Task: estimate the DFT-r2SCAN result for YbPdAuSi2 (space group I-4m2, #119).
Answer: average QTAIM atomic volume of Yb 15.7 Å^3, average QTAIM atomic volume of Pd 19.0 Å^3, average QTAIM atomic volume of Au 22.0 Å^3 and average QTAIM atomic volume of Si 15.7 Å^3

Q: What does r²SCAN+SOC give for KGaF4 (space group Pnma, #62)?
A: The r²SCAN bandgap including SOC is 6.53 eV.